First-principles data

DD-r2SCAN run on rutile titanium dioxide, Os(Ti) defect, net spin 1 μB at charge +3 and 2 μB at charge +2 (remark: depends on the cell's size) finished: mass-weighted displacement ΔQ between the charge states (+3/+2) = 1.50 amu^½ Å, largest displacement of an atom between the charge states (+3/+2) = 0.07 Å
HSE06 run on 4H-silicon carbide, Re(Si) defect, 4H polytype, charge +2, spin 1/2, on the quasi-cubic site of Si, about C1 symmetry, nucleus: Si with 4 C at 1.86 to 1.92 Å, 3.15 Å from the atom with the most spin, mean of 2 alike (remark: the isotropic part lacks core polarization) finished: principal ²⁹Si hyperfine value (smallest in size) = -22.2 MHz, principal ²⁹Si hyperfine value (middle in size) = -22.5 MHz, principal ²⁹Si hyperfine value (largest in size) = -30.6 MHz
r2SCAN+rVV10//rev-vdW-DF2 run on reaction Ru(dmpd)2* + O* → Ru(dmpd)* + CH3C(CH2)CHC(CH3)CH2O* on Ru(10-11), dmpd: 2,4-dimethylpentadienyl (remark: the same calculation in rev-vdW-DF2 missed its lab check; the path may rise further; a lower path, on which other bonds change too, may exist; only an estimate, as no saddle converged) finished: activation barrier from the separately adsorbed reactants = 0.65 eV
HSE06 ΔSCF on r2SCAN+rVV10 geometries run on hydroxyl-covered monoclinic HfO₂(1̄11) with OH densities of 2.3 nm⁻² (terminal) and 2.3 nm⁻² (bridging), surface Hf atom (bonded to 6 O, and to S of the adsorbate; 1.6 Å below the adsorbate-free surface's top heavy atom) beside intact adsorbed COS, coverage 0.76 per nm² (remark: its lab check passed, but had no case like this; at best metastable, as a reacted form is lower; less sure for a transition metal in a compound) finished: core-level Hf 4f7/2 binding-energy shift (relative to the substrate's own line) = 0.18 eV
HSE06 run on diamond cubic Si in Fd-3m, Se on Si's site next to interstitial O, in its lowest form at each charge finished: relaxation volume (charge 0) = 15.0 Å³, slope of the formation energy with tensile biaxial strain in the (001) plane (charge 0, minimum over orientations) = -135 meV/%, slope of the formation energy with tensile biaxial strain in the (001) plane (charge 0, maximum over orientations) = -76 meV/%, slope of the formation energy with tensile strain under uniaxial stress along [110] (charge 0, minimum over orientations) = -101 meV/%, slope of the formation energy with tensile strain under uniaxial stress along [110] (charge 0, maximum over orientations) = -20 meV/%
rev-vdW-DF2//r2SCAN+rVV10 run on otherwise hydrogen-terminated Si(110) surface, reaction CH3* + H* → CH4(g) (recombinative desorption) at two top atoms that face each other across a trough (Ge-CH3 and Ge-H), 1.25 nm² cell (remark: not checked against measurements; a state with two lone dangling bonds may have a lower, spin-polarized form) finished: reaction energy (to the separated products) = 1.20 eV, reaction energy (to the adsorbed products, before desorption) = 1.10 eV, desorption energy of the gaseous product = 0.10 eV
r2SCAN run on BAs (F-43m) with Ge on 6.25% of the As sites (2.3×10²¹ cm⁻³), periodic array of neutral dopants, at the undoped r2SCAN lattice, no spin-orbit coupling (remark: not checked against measurements) finished: shift of the valence band edge on doping (aligned at the host's cores) = 0.238 eV, spectral weight kept by the valence band edge = 96 %, share of the valence band edge on Ge = 6.5 %, shift of the conduction band edge on doping (aligned at the host's cores) = 0.145 eV, spectral weight kept by the conduction band edge = 99 %, share of the conduction band edge on Ge = 2.5 %
PBEsol on r2SCAN geometries run on low-cristobalite SiO₂(101) with F at 4.9 per nm² and 3.7 per nm² of added HF, recoil ejection of SiF2(OH) from the surface, kick along the outward normal to the group SiF2(OH) as a whole, which has 1 Si-O bond to the surface and whose Si lies 1.03 Å below the highest atom, 1.63 nm² cell at 0 K (remark: not checked against measurements) finished: frozen-atom removal energy (to take neutral SiF2(OH) far away with every atom frozen) = 6.78 eV
DD-PBE0 on HSE06 geometries run on α-alumina in R3̄c, rhombohedral, C(Al)-Zn(Al) complex, charge +3, spin 3/2, about C3 symmetry, nucleus: Al with 6 O at 1.81 to 1.98 Å, 1.94 Å from the atom with the most spin, mean of 3 alike (remark: a state with opposed spins is lower; the ground state is unsure; the isotropic part lacks core polarization) finished: isotropic ²⁷Al hyperfine coupling a = -6.36 MHz, axial ²⁷Al hyperfine coupling b (A∥ = a + 2b) = 0.52 MHz
HSE06 on r2SCAN geometries run on amorphous Ga-Zn oxide (Ga:Zn = 2:1), Ga atom (bonded to 4 O; 2.88 Å from the defect) at interstitial H (charge -1; as H on metal; nearest metals Ga at 1.5 Å, Zn at 2.4 Å, Ga at 2.5 Å, Ga at 2.9 Å and Ga at 3.3 Å) (remark: such values missed their lab check; a learned potential made the glass; usually not the lowest form at this charge) finished: quadrupole coupling C_Q of ⁷¹Ga = 16.4 MHz
HSE06 on r2SCAN geometries run on amorphous In-Ga mixed oxide with a molar In-to-Ga ratio of 1:5, Ga atom (bonded to 4 O; 2.06 Å from the defect) at an O vacancy (charge +2; the missing O was bonded to 1 In and 2 Ga; nearest metals Ga at 2.1 Å, In at 2.3 Å, Ga at 3.1 Å, Ga at 3.5 Å and In at 3.6 Å) (remark: such values missed their lab check; a learned potential made the glass; the sign means little, as η is near 1) finished: quadrupole coupling C_Q of ⁷¹Ga = -24.9 MHz
r2SCAN on r2SCAN+rVV10 geometries run on β-Si₃N₄ (0001) surface without adsorbates, surface Si atom (bonded to 3 N, and to F of the adsorbate; 0.4 Å below the adsorbate-free surface's top heavy atom; one of 2 alike) beside intact adsorbed SiF4, coverage 0.67 per nm² (remark: the surface is metastable, as it has a lower form; partly dissociated, with a bond stretched by over 18%; at best metastable, as a reacted form is lower) finished: Bader charge of Si (ground state) = 3.05 e, Bader charge of Si (with the core hole, counting its charge) = 2.98 e, range of the initial-state Si 2p3/2 shifts over the like atoms (highest less lowest) = 0.27 eV